Task: estimate the LAK result for tetragonal MgTi2W (space group P4/mmm, No. 123).
Answer: electronic DOS in a window of about ±0.2 eV centered on the Fermi energy 0.858 states/eV per atom and Fermi velocity averaged over the Fermi surface 2.792 10⁵ m/s